Calculated properties

formula  system  theory  remark  result
clean tungsten (110) surface  bis(ethylcyclopentadienyl)ruthenium adsorbed on a full inhibitor layer of trimethoxy(propyl)silane (bound by Si(nPr)(OMe)3 → SiC5H13O2* + CH2O* + ½ H2; 2.0 per nm²), surface cell area 1.48 nm²  r2SCAN+rVV10  -  closest H···H contact between the adsorbed molecule and the inhibitor layer 2.01 Å; height of the precursor Ru atom above the topmost heavy atom of the undisturbed layer -0.1 Å; Q$_{Bader}$(adsorbate) 0.01 e
bare TiN(100) slab  bis(tert-butylimido)bis(dimethylamido)molybdenum adsorbed on a full inhibitor layer of ethanol (bound by EtOH → C2H5O* + ½ H2; 6.7 per nm²), surface cell area 1.78 nm²  r2SCAN+rVV10  -  closest H···H contact between the adsorbed molecule and the inhibitor layer 2.30 Å; height of the precursor Mo atom above the topmost heavy atom of the undisturbed layer 4.6 Å; Q$_{Bader}$(adsorbate) 0.01 e
clean ruthenium (0001) surface  tetrakis(ethylmethylamido)hafnium adsorbed on a full inhibitor layer of butylphosphonic acid (bound by BuPO3H2 → PC4H10O3* + ½ H2; 5.7 per nm²), surface cell area 1.57 nm²  r2SCAN+rVV10  the reference layer relaxed to a lower form  closest H···H contact between the adsorbed molecule and the inhibitor layer 2.18 Å; height of the precursor Hf atom above the topmost heavy atom of the undisturbed layer 3.1 Å; Q$_{Bader}$(adsorbate) 0.01 e